{"compound": "a-In–Ga–Zn–O with cation ratio In:Ga:Zn = 3:2:1", "system": "In atom (bonded to 5 O at 2.02 to 2.38 Å), quenched structure 7, no defects", "method": "HSE06 on r2SCAN geometries", "remark": "such values missed their lab check, which had only other elements; a learned potential made the glass", "C_Q (e²qQ/h) of ¹¹⁵In [MHz]": 225}
{"compound": "the first transition state in the aqueous cleavage of the W-O bond of WO2(OH)-OWO2OH (a cluster model of WO3) by H3PO4", "system": "4 further explicit waters, etchant at 1 mol/L, a path on which the metal first binds the new group; at this point: W-O forms", "method": "ωB97M-V/SMD//B3LYP-D4", "remark": "the vibrations don't confirm a saddle", "W-O WBO (bond to leaving group)": 0.84, "partial charge on the central W from IAO population analysis [e]": 2.06, "q_IAO(leaving O) [e]": -0.82, "Wiberg bond index (WBI) for the incipient W–O bond": 0.07}
{"compound": "alpha-gallium mononitride", "system": "nitrogen–scandium complex (Nᵢ–Sc_Ga), charge 0, C1 but nearly Cs symmetry, local vibrational mode: the highest of 3, mainly a stretch of N-N", "method": "r2SCAN meta-GGA", "change in harmonic vibrational frequency on ¹⁵N labelling of the ¹⁴N atom of the defect [cm⁻¹]": -25.4, "harmonic isotopic shift on substituting ¹⁵N for ¹⁴N at a site 1.34 Å from the defect's N [cm⁻¹]": -17.2}
{"compound": "a-In–Ga–Zn–O with cation ratio In:Ga:Zn = 2:3:1", "system": "Ga atom (bonded to 5 O at 1.82 to 2.12 Å), quenched structure 5, no defects", "method": "HSE06 on r2SCAN geometries", "remark": "such values missed their lab check; a learned potential made the glass", "C_Q (e²qQ/h) of ⁷¹Ga [MHz]": -14.8}
{"compound": "bare monoclinic HfO2(-111)", "system": "band of the skeletal bend at N bonded to two C and Hf (mixed with the skeletal bend at Hf bonded to N and six O; the lower in wavenumber of 2 such; one mode per cell) at the reacting site after the step SiMe2(NMe2)2 → SiMe2(NMe2)* + NMe2*, 1.3 nm² cell", "method": "r2SCAN+rVV10", "remark": "such values missed their lab check in r2SCAN+rVV10; the product may have lower forms; less sure, as it couples to atoms that were held", "harmonic vibrational frequency [cm⁻¹]": 344, "ν̃_harm with H replaced by ²H [cm⁻¹]": 306}
{"compound": "a-In–Ga–Zn–O with cation ratio In:Ga:Zn = 1:4:1", "system": "O atom (bonded to 1 In and 2 Ga; 3.22 Å from the defect) at an O vacancy (charge +2; the missing O was bonded to 3 In and 1 Ga; nearest metals In at 2.4 Å, In at 2.5 Å, In at 2.5 Å, Ga at 2.5 Å and Ga at 3.2 Å)", "method": "LAK on r2SCAN geometries", "remark": "such values missed their lab check; a learned potential made the glass; includes a lasting rearrangement of the glass", "¹⁷O quadrupolar coupling constant C_Q [MHz]": 6.26}
{"compound": "α-cristobalite SiO2(101) with 4.9 single silanols per nm²", "system": "gain peak (mostly the antisymmetric C-H stretch of CH3 bonded to N; the higher in wavenumber of 2 such) in the infrared difference spectrum (after less before, reacting groups only, field normal to the surface, 20 cm-1 line width) of the step Hf-O-H* + Zr(NMe2)4 → Hf-O-Zr(NMe2)3* + HNMe2 (earlier: HfCl4 binds at O-H and loses Cl as HCl, then H2O replaces the grafted group's Cl with OH, releasing HCl (three times)), 1.6 nm² cell", "method": "r2SCAN+rVV10", "remark": "such values missed their lab check in r2SCAN+rVV10; the product may have lower forms", "harmonic vibrational frequency [cm⁻¹]": 3057}
{"compound": "second transition state in the aqueous oxidation of the Si-Si bond of Si(SiH3)3-SiH3 (a cluster model of silicon) by H2O2 with HF", "system": "3 further explicit waters, etchant at 1 mol/L, its parts already together, multistep oxidation; at this point: Si-Si breaks", "method": "ωB97M-V/SMD//B3LYP-D4", "partial charge on the central Si from IAO population analysis [e]": -0.52, "q_IAO(leaving Si) [e]": 1.08}
{"compound": "trimolybdenum silicide (Mo₃Si)", "space_group": "No. 223", "system": "chlorine hopping between interstitial positions", "method": "r2SCAN meta-GGA", "remark": "not checked against measurements; one hop wasn't confirmed by a DFT saddle, so a barrier may be higher", "migration barrier for 3D diffusion without ZPE correction [eV]": 0.29, "ZPE-corrected migration barrier for 3D diffusion [eV]": 0.28}
{"compound": "amorphous indium gallium oxide with an atomic In:Ga ratio of 1:5", "system": "Ga atom (bonded to 4 O at 1.82 to 1.86 Å), quenched structure 6, no defects", "method": "r2SCAN meta-GGA", "remark": "such values missed their lab check; a learned potential made the glass", "C_Q (e²qQ/h) of ⁷¹Ga [MHz]": 11.3, "EFG asymmetry parameter η": 0.71}
{"compound": "amorphous Ga-Zn oxide (Ga:Zn = 5:1)", "system": "O atom (neighbours Ga at 1.84 Å (which has 4 O), Ga at 1.85 Å (4 O), Zn at 2.10 Å (4 O)), defect-free, quenched sample 2, 1 eV broadening, energy scale calibrated to ZnO's measured peak", "method": "LAK with a full core hole on r2SCAN geometries", "remark": "not checked against measurements; a learned potential made the glass", "maximum cross-section σ_max of the 1st of 3 O K-edge absorption peaks [Mb]": 1.25, "σ_peak (O K-edge, 2nd of 3 peaks) [Mb]": 0.88, "O K-edge absorption cross section at the 3rd of 3 peaks [Mb]": 0.39}
{"compound": "aqueous Al-As scission with H₃PO₄ as the etching species (Al(OH)₂(H₂O)-AsH₂ cluster for AlAs)", "system": "1 M etchant, 3 more waters treated explicitly, bond from the metal to the incoming group forms first", "method": "ωB97M-V/SMD//B3LYP-D4", "remark": "this method missed its lab check; includes the metal's uptake of water; the metal may hold too few waters", "Gibbs free energy of the reactant complex relative to the separated reactants at 25 °C [kJ/mol]": -18.3, "ΔG of TS1 for Al-O bond formation at 25 °C with respect to the separate reactants [kJ/mol]": 10.5, "relative Gibbs energy of intermediate 1 (bond intact, new group other than H2O on the metal center, 25 °C, separated reactants = 0) [kJ/mol]": 4.7, "free energy at 25 °C of the second activated complex (2 hydrogen transfers) relative to the sum of the individual reactant free energies [kJ/mol]": 9.5, "second-intermediate free energy referenced to the free reactants (bond not yet broken, entering group other than water bonded to the metal, 25 °C) [kJ/mol]": -50.8, "G_rel of the 3rd TS (H transfer, T = 25 °C, zero at separated reactants) [kJ/mol]": 5.3}
{"compound": "Ni atom inserted into amorphous Zr₂Al₂O₇", "system": "net charge -1, Fermi energy at midgap, cell average over ground-state sites", "method": "HSE06 on r2SCAN geometries", "remark": "not checked against measurements; a learned potential made the glass; charge or spin leaves the guest in some cells", "E_sol vs. isolated Ni atom [eV]": 0.28}
{"compound": "hawleyite (cadmium monosulfide)", "system": "substitutional gold on the cadmium site (AuCd)", "method": "HSE06 hybrid DFT", "nearest-neighbor Au-S distance (charge state +2) [Å]": 2.32, "off-center distance of the Au dopant, charge state +2 [Å]": 1.16, "nearest-neighbor Au-S distance (charge state 0) [Å]": 2.36, "off-center distance of the Au dopant, charge state 0 [Å]": 0.62, "nearest-neighbor Au-S distance (charge state -1) [Å]": 2.32, "off-center distance of the Au dopant, charge state -1 [Å]": 1.00}
{"compound": "titanium disilicide (TiSi₂)", "space_group": "No. 70", "system": "argon at an interstitial site (Arᵢ), most stable configuration, Ar on the site of a displaced Si atom, 5 Ti and 10 Si neighboring Ar, host Si left off lattice positions", "method": "r2SCAN meta-GGA", "d_min(Ar-Ti) [Å]": 2.67, "d_min(Ar-Si) [Å]": 2.85, "d(Ar–V_Si) with the vacancy at the nearest ideal Si site [Å]": 0.26}
{"compound": "product adduct in the gas-phase ligand-exchange reaction of CoCl₂ with AlH(CH₃)₂ to give CoHCl and Al(CH₃)₂Cl", "system": "S = 3/2", "method": "ωB97X-D3(BJ)", "r_Co–Cl (bond cleaved in the reaction) [Å]": 2.31, "Mayer bond order of the Co–Cl bond broken in the reaction": 0.56, "r_Al–H (bond cleaved in the reaction) [Å]": 4.62, "Mayer bond order of the Al–H bond broken in the reaction": 0.00, "Co-H internuclear distance for the bond formed in going from reactants to products [Å]": 1.56, "Co-H MBO (bond formed on reaction)": 1.00}
{"compound": "hexagonal lanthanum sesquioxide", "space_group": "No. 164", "system": "vacancy–hafnium complex (VO–HfLa), charge-state-specific ground-state geometry", "method": "r2SCAN meta-GGA", "remark": "not checked against measurements", "lowest eigenvalue of the elastic dipole tensor in charge state +3, with the Fermi level at the VBM (positive for lattice expansion) [eV]": -10.5, "median eigenvalue of P_ij for q = +3 and E_F = E_v (positive = lattice expansion) [eV]": -10.2, "P_1 in the +3 charge state for E_F = E_v (elastic dipole principal values ordered P_1 ≥ P_2 ≥ P_3, positive for dilatation of the crystal) [eV]": 2.4}
{"compound": "hafnium(IV) silicate (HfSiO₄)", "space_group": "No. 141", "system": "lanthanum–lanthanum complex (LaHf–LaHf), charge 0, spin 1, about C1 symmetry, nucleus: La with 8 O at 2.26 to 2.48 Å, part of the defect, 4.83 Å from the atom with the most spin", "method": "DD-PBE0 on HSE06 geometries", "remark": "the defect's images may have set the spin's place", "net unpaired spin inside the atomic Voronoi polyhedron [electrons]": 0.011}
{"compound": "zirconium disilicide (ZrSi₂)", "space_group": "No. 63", "system": "sulfur hopping between interstitial positions, at the energy minimum S displaces one Si atom and sits on its lattice site", "method": "r2SCAN meta-GGA", "remark": "not checked against measurements", "migration barrier for 3D diffusion without ZPE correction [eV]": 2.27, "ZPE-corrected migration barrier for 3D diffusion [eV]": 2.28}
{"compound": "wurtzite-phase Al₀.₇₅Sc₀.₂₅N in which arsenic occupies 4.17% of the anion positions", "system": "fully relaxed, one Al₃₆Sc₁₂N₄₆As₂ SQS, uniform switching through the layered hexagonal (P6_3/mmc) structure", "method": "GGA-PBEsol", "remark": "not checked against measurements", "ferroelectric switching barrier [meV per formula unit]": 166.6, "ΔE between final and initial polarization states, E_final − E_initial, with dopants kept on their original sites [meV per formula unit]": 37.4, "spontaneous polarization P_s (half the switched charge along c) [μC/cm2]": 110.5}
{"compound": "the reaction Co(CH3CH(CH2)NC(CH3)NCH(CH3)CH3)* → Co* + CH3CH(CH2)NC(CH3)NCH(CH3)CH3* on Al/Co-terminated CoAl(110)", "method": "harmonic transition-state theory on optB88-vdW//rev-vdW-DF2", "remark": "the same calculation in rev-vdW-DF2 missed its lab check on barriers; the program warned about an electronic state; the barrier may be far too high, as the path may not begin at the reactant's lowest pose", "log10 of the forward rate coefficient in s⁻¹ at 200 °C": 4.2, "log10 of the forward rate coefficient in s⁻¹ at 300 °C": 5.7, "log10 of the forward rate coefficient in s⁻¹ at 400 °C": 6.7, "log10 of the reverse rate constant in s⁻¹ at 300 °C, per site at unit coverages": 3.3}
{"compound": "clean α-Al₂O₃(0001) surface", "system": "N atom (bonded to H, and to O and Al of the surface; donating an H bond to O) of intact adsorbed NH, adsorbate coverage of 0.73 per nm²", "method": "r2SCAN on r2SCAN+rVV10 geometries", "ground-state Bader charge of N [e]": -0.89}
{"compound": "substitutional palladium impurity on a host site 0.7 Å below the stepped (211) face of iridium", "method": "rev-vdW-DF2", "remark": "this method missed its lab check on pure metals", "substitutional energy of Pd at the Ir site (μ_Pd and μ_Ir from the pure solids) [eV]": -0.04, "energy change on moving the impurity to this site from an equivalent site 4.6 Å below the surface [eV]": -0.47}
{"compound": "diplatinum silicide (Pt₂Si)", "space_group": "No. 139", "system": "under [001] uniaxial tensile stress", "method": "r2SCAN meta-GGA", "remark": "past the first instability in r2SCAN", "strain perpendicular to both the pulling direction and [100] at 47.5% axial extension [%]": -7.3}